Compound  Space group  Case  Functional  Remark  Surface energy [J/m2]  lab value
CuPt-ordered In₀.₅Ga₀.₅Sb  -  (112̄0)-oriented surface, 8.9 Å film  DFT (PBEsol)  -  0.46  -
AuCuSn₂  Pnnm  (010)-oriented surface, 14.4 Å film  PET-OMat-S (machine-learned potential)  -  0.58  -
La₂Na₂OSb₂  Imm2  (100)-oriented surface, 9.4 Å film  MACE-MPA-0 (machine-learned potential)  -  0.53  -
AgLiTe  F4̄3m  (110)-oriented surface, 6.9 Å film  PBE+D3(BJ)  doubtful: it includes the strain energy of another functional's geometry  0.51  -
body-centered cubic gold  -  (110)-oriented surface, 11.7 Å film  DFT (PBEsol)  doubtful: it includes the strain energy of another functional's geometry  1.10  Au (Fm-3m): mean surface energy = 1.37 J/m² (in ultra high vacuum or helium)
AsGeHgN  P3m1  (112̄0)-oriented surface, 7.7 Å film  DFT (PBE)  -  0.27  -
fcc calcium  Fm3̄m  (110)-oriented surface, 5.9 Å film  PBE+D3(BJ)  -  0.66  -
molybdenum tetraphosphide  C2/c  (001)-oriented surface, 11.0 Å film  DFT (PBE)  -  0.95  -
cristobalite-type germanium dioxide  P4₁2₁2  (100)-oriented surface, 7.5 Å film  DFT (PBE)  -  0.45  -
HfO₄Sn  Cmmm  (010)-oriented surface, 6.8 Å film  PET-OMat-S (machine-learned potential)  -  0.94  -
AlGaNP  R3m  (112̄0)-oriented surface, 7.1 Å film  MS2  doubtful: it includes the strain energy of another functional's geometry  0.67  -
Sr2ZrTiO6  I4/m  (100) surface, 11.2 Å film  RPBE  doubtful: it includes the strain energy of another functional's geometry  0.85  -
rock-salt SnTe  Fm-3m  (001) surface, 15.7 Å film  DFT (LDA)  doubtful: it includes the strain energy of another functional's geometry  0.32  -
orthorhombic CaCl2  Pnnm  (010) surface, 13.0 Å film  DFT (PBEsol)  doubtful: it includes the strain energy of another functional's geometry  0.28  -
millerite (nickel(II) sulfide)  R3m  (112̄0)-oriented surface, 18.8 Å film  DFT (PBEsol)  -  0.81  -
alpha-tungsten monoboride  -  (110)-oriented surface, 6.6 Å film  DFT (r2SCAN)  -  2.36  -